At the PBEsol level, C1 Mo1 N1 Ta1 (space group R3m) (lattice parameters set to TaNbCN values) shows a N(E) within ~0.2 eV of E_F of 0.371 states/eV per atom, a mean Fermi speed of 5.504 10⁵ m/s, a Drude plasma energy ħω_p averaged over directions of 5.542 eV, a basal-plane Drude plasma energy ħω_p of 6.528 eV, an ω_p ∥ c of 2.626 eV and a mean ρ_0 × λ over crystal directions of 9.774 10⁻¹⁶ Ω m².

According to HSE06, Ge2 Ru1 (space group C2/m) has a frequency of the lowest Γ-point optical mode (negative values denote imaginary frequencies) of 127.8 cm-1.

According to HSE06, Ta1 Ti2 W2 (space group I4/mmm) (lattice parameters set to TaW₂Mo₂ values) has a N(E) within ~0.2 eV of E_F of 1.053 states/eV per atom.

At the r2SCAN0 level, KNaRb2Se2 (space group P4mm) shows an onset of the high-absorption region (α ≥ 10/μm) of 3.985 eV, a R at 589 nm of 9.678 %, a RI at 589 nm of 1.903, an imaginary part of the refractive index at 589 nm of 0.000, a RI at 193 nm of 2.032 and an imaginary part of the refractive index at 193 nm of 1.175.

According to optB88-vdW, Ag1 Sr2 Te4 Y1 (space group P2/m) has a ΔE_f of -1.33 eV atom⁻¹.

According to r2SCAN, KNa2LaI6 (space group R3) (+1% biaxial strain in the (0001) plane) has a mean atomic volume of 44.0 Å³ per atom.

At the LDA level, Sr6Pb2SO (space group Fm-3m) shows a mean atomic volume of 29.5 Å³ per atom.

At the BLYP level, In1 Te1 (space group Fm3̄m) (remark: without LO-TO splitting) shows a top zone-centre optical mode of 53 cm-1.

At the r2SCAN+D4 level, ZnAlGaO4 (space group Imma) shows a static ε_r of 9.4.

At the PBEsol level, ordered In₀.₄Al₀.₆P₀.₄Sb₀.₆ (space group R3m) (under 0.5 GPa pressure) (remark: without LO-TO splitting) shows a top zone-centre optical mode of 427 cm-1.

At the PET-OMat-S (machine-learned potential) level, Ti5WCu2 (space group I4/mmm) shows a mean atomic volume of 15.6 Å³ per atom.

According to r2SCAN, Be3 Se4 Sn3 Te2 (space group P3m1) (remark: doubtful: the gap is so narrow that the bands may be crossed or inverted) has a computed band gap E_g of 0.08 eV.

According to HSE06, Au3 Ru1 (space group Cmmm) has a mean atomic volume of 16.4 Å³ per atom.

According to vdW-DF3-opt2, O8 Sr6 Zr1 (space group Fm3̄m) (ε = +4.5% along [111], all other strain components zero) has a computed minimum direct band gap of 3.454 eV.

According to r2SCAN, Al1 Ca1 Pt1 Sr1 (space group R3m) has a basal-plane resistivity scaling figure of merit (ρ_0λ) of 15.22 10⁻¹⁶ Ω m² and an out-of-plane (c-axis) ρλ product of 21.51 10⁻¹⁶ Ω m².

At the MVS level, PbGe9 (space group R3m) shows a N(E) within ~0.2 eV of E_F of 0.030 states/eV per atom.